Computed values

At the r2SCAN level, W (bcc) sigma-5 (210)[001] symmetric tilt boundary containing Cl (lowest-energy site, one solute atom per 0.90 nm²) shows a closest Cl-W separation at the solute atom of 2.44 Å, a net atomic charge of the Cl solute (Bader) of -0.88 e and a Voronoi cell volume of the Cl solute of 16.3 Å^3.